dissociative (e,2e) reaction of gas-phase NbH3 leading to atomic H and rearranged NbH2⁺ by PBE0-D3(BJ)//ωB97X-D3(BJ) (remark: not checked against measurements; a structure keeps a stray imaginary mode) → thermochemical threshold energy at 0 K 9.69 eV
wurtzite AlN (P63mc), N self-interstitial paired with a N self-interstitial (N_i–N_i), in the q = -2 charge state by r2SCAN → Bader charge of N (mean over 2 atoms 1.3 Å from the defect's centre) -1.60 e, Bader charge of Al (one atom 1.4 Å from the defect's centre) 2.41 e, Bader charge of N (one atom 1.7 Å from the defect's centre) -1.65 e, Bader charge of Al (one atom 1.9 Å from the defect's centre) 2.39 e, Bader charge of Al (one atom 2.6 Å from the defect's centre) 2.42 e, Bader charge of N (mean over 2 atoms 2.6 Å from the defect's centre) -2.40 e
the reaction Al(C2H5)* → Al* + C2H5* on Al/Ni-terminated NiAl(110) by harmonic transition-state theory on r²SCAN+rVV10//rev-vdW-DF2 (remark: the same calculation in rev-vdW-DF2 missed its lab check on barriers) → log10 of the forward rate constant in s⁻¹ (200 °C) -4.6, log10 of the forward rate constant in s⁻¹ (300 °C) -1.7, log10 of the forward rate constant in s⁻¹ (400 °C) 0.4, log10 of the backward rate constant in s⁻¹ (300 °C, per site at unit coverages) 11.3
silicon (100)-(2×1) surface in which every dimer carries one OH group and one hydrogen atom (OH always on the same side of the row), reaction aniline → NHPh* + H* (by N-H scission, opening one of the surface's Si-Si bonds), surface cell area 1.18 nm², p = 10 Pa by transition-state theory on HSE06-D3(BJ)//r²SCAN+rVV10 (remark: r2SCAN+rVV10 missed its lab check on sticking probabilities; the product can fall back, so it assumes a further step that takes 1 s; the saddle covers only part of the step) → log10 of the net rate per site in s⁻¹, ignoring competing reactions (150 °C) -6.3, log10 of the net rate per site in s⁻¹, ignoring competing reactions (250 °C) -5.9, log10 of the net rate per site in s⁻¹, ignoring competing reactions (350 °C) -7.0, log10 of the net rate per site in s⁻¹, ignoring competing reactions (450 °C) -7.9
amorphous porous organosilicate (SiCOH) with a 2:3 molar ratio of methyl groups to silicon (Si27C18O45H54 structural model), one Cl2 molecule by transition-state theory on r²SCAN on r²SCAN+rVV10 geometries (remark: not checked against measurements; the glass is a bond-switching model; for the intact gas, which may also react with the glass; uncertain by an order of magnitude or more; a real film may be far more permeable; in some cells what the saddle joins is unconfirmed, or one of the path's saddles is unconfirmed, so the barrier may be too low, or the top is approximate, as no saddle converged, or a lower path may be missing, or the barrier is only a lower bound for its path) → log10 of the permeability in mol/(m s Pa) (dilute gas, 200 °C, median over 5 cells) -14.1, log10 of the permeability in mol/(m s Pa) (dilute gas, 400 °C, median over 5 cells) -14.1
polar Pca2₁ Hf0.5Zr0.5O2 containing La on 6.25% of cation sites together with compensating O-site vacancies on 1.56% of O sites, in-plane lattice fixed to the polar phase's (001) plane at -3% biaxial strain, most stable orientation of this phase, one Hf15Zr15La2O63 special quasirandom structure by HSE06 on r²SCAN+rVV10 geometries (remark: not checked against measurements) → energy relative to the polar Pca21 film -59.7 meV per formula unit
Rh2LaGe2 (I4/mmm), structure optimized with r2SCAN by HSE06 → mean Fermi velocity 7.35 ×10⁵ m/s
surface dissociation step Si2H6(ad) → 2 SiH3(ad) on CoSi(100), Co/Si termination by rev-vdW-DF2 (remark: this method missed its lab check; it probably has a faster way to split) → activation barrier from the adsorbed reactant 0.52 eV, energy of the transition state relative to the gas-phase reactant -1.74 eV
amorphous In-Ga-Zn oxide (In:Ga:Zn = 2:1:2), O atom (neighbours Ga at 1.80 Å (which has 4 O), In at 2.11 Å (5 O), In at 2.17 Å (5 O); 1.6 Å from the defect) at an O vacancy (charge +2; the missing O was bonded to 2 In, 1 Ga and 1 Zn; nearest metals Zn at 2.0 Å, Ga at 2.4 Å, In at 2.4 Å, In at 2.4 Å and Zn at 3.2 Å), 1 eV broadening, energy scale calibrated to ZnO's measured peak by LAK with a full core hole on r²SCAN geometries (remark: such values missed their lab check; a learned potential made the glass; includes a lasting rearrangement of the glass) → onset of the O K-edge absorption (where the cross-section reaches 0.25 Mb) 531.88 eV, centroid of the O K-edge absorption (over 528 to 548 eV) 538.71 eV, peak energy of the O K-edge absorption (1st of 4 peaks) 533.5 eV, peak energy of the O K-edge absorption (2nd of 4 peaks) 535.7 eV, peak energy of the O K-edge absorption (3rd of 4 peaks) 541.0 eV, peak energy of the O K-edge absorption (4th of 4 peaks) 546.1 eV
gas-phase dissociation TaEt⁺ (rearranged) → Ta + C2H5⁺ by ωB97M-V//ωB97X-D3(BJ) (remark: not checked against measurements; an atom's spin-orbit lowering may be too small) → dissociation energy at 0 K 3.55 eV
low-cristobalite SiO2(101) (single-silanol coverage: 4.9 nm⁻²), band of the Si-O stretch of OH bonded to Si (mixed with the bend of CH bonded to two C and Hf; motion of the slab's own bonds; the lower in wavenumber of 2 such; 2 modes per cell) at the reacting site after the step O-H* + HfCp(NMe2)3 → O-Hf(C5H5)(NMe2)2* + HNMe2, computational cell 1.6 nm² in area by r²SCAN+rVV10 (remark: such values missed their lab check in r2SCAN+rVV10; the product may have lower forms) → harmonic wavenumber of the band's lowest mode 906 cm-1, harmonic wavenumber of the band's highest mode 920 cm-1, harmonic wavenumber (as seen by a field normal to the surface) 920 cm-1, harmonic wavenumber (as seen by a field parallel to the surface) 907 cm-1
reaction SnCl3(O2CH)(g) → SnCl2(O2CH)(g) + Cl(g) by PBE0-D3(BJ)//ωB97X-D3(BJ) (remark: not checked against measurements) → bond dissociation energy at 0 K 3.41 eV
gas-phase reaction ZrCl3(NHEt) → ZrCl3 + NHEt by a collision-limit estimate on CCSD(T)//PBE0-D3(BJ) (remark: not checked against measurements) → log10 of an upper bound on the high-pressure rate constant in s⁻¹ (200 °C) -25.5, log10 of an upper bound on the high-pressure rate constant in s⁻¹ (300 °C) -17.7, log10 of an upper bound on the high-pressure rate constant in s⁻¹ (400 °C) -12.3
aqueous cleavage of the Si-O bond of Si(OSi(OH)3)F2-OSi(OH)3 (a cluster model of SiO2) by H3PO4, 3 extra explicit H2O, [etchant] = 1 M, associative pathway by PBE0-D3(BJ)/SMD//B3LYP-D4 (remark: this method missed its lab check) → Gibbs energy of the reactant complex relative to the separated reactants (25 °C) 3.3 kJ/mol, Gibbs energy of the intermediate relative to the separated reactants (adduct, 25 °C) 14.7 kJ/mol, Gibbs energy of the second transition state relative to the separated reactants (Si-O breaks and 2 H transfers, 25 °C) 41.7 kJ/mol, Gibbs energy of the product complex relative to the separated reactants (25 °C) 22.3 kJ/mol
O vacancy with added F near the interface of SiO2 on Si0.75Ge0.25(001) strained to Si, 1.8 Å into the a-SiO2 from interface 1 by HSE06 (remark: one site in one model; its depth differs with its charge; not checked against measurements) → binding energy (positive if bound) relative to a free F atom (Fermi level at the VBM of Si0.75Ge0.25) 4.85 eV, binding energy (positive if bound) relative to a free F atom (Fermi level at mid-gap of Si0.75Ge0.25) 4.39 eV
dissociation of adsorbed SiClI into SiCl* and I* on Si-terminated C54 TiSi2(111) by rev-vdW-DF2 (remark: this method missed its lab check) → activation barrier from the adsorbed reactant 0.43 eV
unsaturated bond on a Si atom bonded to three N atoms, close to the interface of Si3N4 on the polar faces of GaN, 5.1 Å into the amorphous Si3N4 from interface 2, the N face, (000-1), of GaN against Si3N4, total charge 0, reaction: Si• + HF → Si-F + H by LC-ωPBE (remark: one path at one site in one model; the start was held apart, and is no minimum; the path dips below its start; not checked against measurements) → energy of the initial state relative to the neutral dangling bond alone and HF in the gas -0.13 eV
dissociation of adsorbed SiCl3 into SiCl2* and Cl* on Si-terminated NbSi2(10-12) by harmonic transition-state theory on r²SCAN+rVV10//rev-vdW-DF2 (remark: the same calculation in rev-vdW-DF2 missed its lab check on barriers) → log10 of the forward rate constant in s⁻¹ (200 °C) 10.9, log10 of the forward rate constant in s⁻¹ (300 °C) 11.1, log10 of the forward rate constant in s⁻¹ (400 °C) 11.3, log10 of the backward rate constant in s⁻¹ (300 °C, per site at unit coverages) 6.6
bare ruthenium (0001) substrate, band of the antisymmetric Mo-F stretch of F bonded to Mo and Ru (one mode per cell) at the reacting site after the step MoF6 → MoF5* + F*, computational cell 1.0 nm² in area by r²SCAN+rVV10 (remark: the product may have lower forms) → mean length of the stretching bonds 1.992 Å, Cartesian force constant between the bond's two atoms (along the bond) 10.4 eV/Å², share of the named motion in the band 76 %
hydrogen-passivated (2×1) reconstruction of the silicon (001) surface, outside the reaction site, reaction Si2H6(g) → SiH3* + SiH3* (dissociative adsorption) at neighbouring atoms of two dimers in one row (bare Ge and bare Ge), slab model with a 2.36 nm² lateral cell by transition-state theory on r²SCAN+rVV10 (remark: this method missed its lab check on barriers) → log10 of the rate constant of crossing the barrier in s⁻¹ (from the adsorbed state, 800 °C) 10.0, log10 of the rate constant of crossing the barrier in s⁻¹ (from the adsorbed state, 1000 °C) 10.2
P in place of one Ta atom 3.3 Å below the Si-terminated TaSi2(10-12) surface, P relaxes off the site by RPBE on rescaled rev-vdW-DF2 geometries (remark: the same calculation in rev-vdW-DF2 missed its lab check on pure metals; metastable, as a structure with a displaced host atom lies lower; reference state: metastable, as a structure with a displaced host atom lies lower) → segregation energy (from the like site 4.2 Å deep, negative if this site is favored) -0.48 eV
Ag (Fm-3m), H interstitial (H_i), preferred site, H chemical potential from H2(g) by PBEsol on rescaled r²SCAN geometries → solution energy (without zero-point energy) 0.41 eV, solution energy (with zero-point energy from r2SCAN) 0.37 eV
transfer of the cyclo[C(CH2)CHCHCHCH] ligand from Rh(cyclo[C(CH2)CHCHCHCH])(chd)* to the Rh(111) surface, leaving Rh(chd)*, chd: 1,3-cyclohexadiene by optB88-vdW//rev-vdW-DF2 (remark: the same calculation in rev-vdW-DF2 missed its lab check; no saddle, as the path falls straight to the products) → energy of the proposed path's top above the adsorbed reactant 0.21 eV
IrPdB (Fdd2), r2SCAN structure, axes c < a < b by PBEsol + Boltzmann transport with a constant relaxation time (remark: the same calculation in r2SCAN missed its lab check on Hall coefficients for a constant mean free path) → ordinary weak-field Hall coefficient at 295 K (negative if electron-like) (field along a) -3.94 ×10⁻¹⁰ m³/C, ordinary weak-field Hall coefficient at 295 K (negative if electron-like) (field along b) -0.275 ×10⁻¹⁰ m³/C, ordinary weak-field Hall coefficient at 295 K (negative if electron-like) (field along c) 2.37 ×10⁻¹⁰ m³/C, ordinary weak-field Hall coefficient at 295 K (negative if electron-like) (averaged over directions) -0.614 ×10⁻¹⁰ m³/C